Formula, Space group, Functional, Volume [Å³/atom]
K2HgPo, Fm-3m, r2SCAN+rVV10, 36.0